{"compound": "2H-silicon carbide", "space_group": "P63mc", "method": "revPBE", "energy difference ΔE with respect to the P3m1 phase [meV/atom]": 2.78}